First-principles data

Zn8CdCa7O16(11-2) slab [Cm] by r2SCAN meta-GGA -> specific surface energy 1.2 J/m^2
AlBi3O6 [Cmc2_1] by DD-RSH-CAM -> calculated E_g (DD-RSH-CAM) 4.61 eV
triclinic CaSi2O5 by HSE06 hybrid DFT -> calculated energy gap 7.0 eV
KAs [P2_12_12_1] by r²SCAN+rVV10 -> incompressibility 20 GPa
Ba5Cr5O14 [P-3m1] by r2SCAN meta-GGA -> crystal density 5.71 g/cm³, energy relative to competing phases -11 meV atom⁻¹, atomization energy per atom 5.52 eV atom⁻¹
Ba2SeO5 [I4mm] by HSE06 hybrid DFT -> formation energy -1.9 eV atom⁻¹
Cd2Ge2Sb3P [C2] by r²SCAN+rVV10 -> incompressibility 54 GPa
α-dicesium molybdate by r2SCAN meta-GGA -> incompressibility 22 GPa
InCa2N(001) slab [Cmcm] by r2SCAN meta-GGA (remark: on (001), next to Ca, In and N) -> energy barrier for dissociating gaseous N2 on the surface (r²SCAN) 1.96 eV
Bi3AsTe2 [C2/c] by r²SCAN+rVV10 -> formation energy 0.0 eV atom⁻¹
ScSe2S(010) slab [Cmcm] by r²SCAN+rVV10 -> specific surface energy 0.2 J/m^2
Fe3Pd5 [Cmmm] by r2SCAN meta-GGA -> particle elongation (Gibbs–Wulff construction) 1.015, flatness of the equilibrium crystal shape 1, mean specific surface energy of the Wulff polyhedron 1.73 J/m^2, 5 nm particle formation energy 0.059 eV atom⁻¹, sphericity of the equilibrium crystal shape 0.94
Zr4ScN [C2/c] by r2SCAN meta-GGA -> incompressibility 104 GPa
BaPd2SnSb [P21/m], (102) surface by r2SCAN meta-GGA -> specific surface energy 0.8 J/m^2
Pt3CaSi2 [C2/m] by r2SCAN meta-GGA -> rigidity modulus 51 GPa, E 137 GPa
In5NiEu [P4/mmm], interstitial Br atom by r2SCAN meta-GGA -> ΔV on adding one Br atom 39.6 Å³, difference in total cell magnetic moment (with minus without one interstitial Br atom) 0.00 Bohr magnetons
Tb4PTe3(201) slab [Cmmm] by r2SCAN meta-GGA -> adsorption energy of the undissociated NH3 molecule with the r²SCAN meta-GGA -1.00 eV
Sr2SiS4 [P2_1/m] by the study of doping limits (r²SCAN, against HSE06's band edges) -> n-type doping limit (E_CBM − E_F) 1.37 eV
ordered KTe0.5S1.5 [P2_1/c] by r2SCAN meta-GGA -> net magnetization 0.0 μ_B/atom
Ga2Sr3O6 [R-3m] by r²SCAN+U -> V/N 16 Å^3/atom
NiTeO4 [P2_1/c], neutral O vacancy by r2SCAN meta-GGA -> change in net magnetic moment per vacancy 0.00 Bohr magnetons
CuAu [Imma] by r2SCAN meta-GGA -> rigidity modulus 38 GPa, E 105 GPa; vs measured: CuAu (fcc, Fm-3m): Young's modulus 102.97 GPa (polycrystal)
BeZn3Se4 [P-43m], vanadium atom occupying a Zn lattice site by the study of a defect (r²SCAN, against HSE06's band edges) -> mid-gap defect formation energy in the most favourable chemical-potential limit 1.21 eV
Pt2Ge(001) slab [I4/mmm], slab: large by RPBE -> ΔE_OH* (RPBE) -0.12 eV, ΔE_OOH* (RPBE) 3.39 eV, DFT-RPBE adsorption energy of OH relative to that of OOH -3.506 eV
AuPdDySi2 [I-4m2] by r2SCAN meta-GGA -> V/N 17 Å^3/atom
NiHf4N2 [Cmcm] by r2SCAN meta-GGA -> net magnetization 0.0 μ_B/atom
SnCrAsO6(11-22) slab [P312], on: cation by r²SCAN+U -> H2O adsorption energy at a metal or metalloid cation site -1.40 eV, NH3 adsorption energy at a metal or metalloid cation site -1.54 eV, ΔΔE_ads(H2O − NH3) at a metal/metalloid ion site 0.14 eV
FeVSb(110) slab [F-43m] by r2SCAN meta-GGA -> specific surface energy 1.5 J/m^2
Zn4Ir2Ac(201) slab [P4_2/mnm] by r2SCAN meta-GGA -> work function 3.8 eV
Ti15ZrSr8Ba8O48 [I4mm] by r²SCANh -> calculated energy gap 3.1 eV
Cu2GeO3 [Cc] by B3LYP -> calculated energy gap 2.0 eV
Be4CdTe5 [I-4m2] by r2SCAN meta-GGA -> formation energy -0.5 eV atom⁻¹